Calculated properties

We ran r2SCAN on CaSb2O6 [C2/m] and found that its static dielectric constant is 9.7.
When Ga1 W2 [No. 69] is calculated with r2SCAN, the highest zone-centre vibration of the computed cell is 227.7 cm⁻¹.
We ran PBEsol on O7 P4 Pd2 S5 [No. 1] (remark: doubtful) and found that its electron effective mass is 2.66 m_e.
We ran N12 on Ge1 Li2 Mg1 S1 Se3 [No. 1] and found that its volume is 23.0 Å³/atom.